Computed values

| Formula | Symmetry | Functional | Volume [Å³/atom] |
|---|---|---|---|
| Ba$_2$LaO$_6$Ta | Cmc2$_1$, No. 36 | r2SCAN meta-GGA | 19.1 |